DFT results

CoNi3Pt4 [C2/m] by DFT (PBEsol) → crystal density 16.39 g cm⁻³, average nearest-neighbor distance ⟨dNN⟩ 2.597 Å, unit-cell parameter a 8.132 Å, lattice parameter b 3.779 Å, cell parameter along the c axis 7.566 Å, cell angle beta (conventional cell) 117.7 degrees